{"compound": "L12 MnNi3", "space_group": "Pm-3m", "system": "(311) surface, 4.2 Å film", "method": "HISS", "work function φ [eV]": 4.12}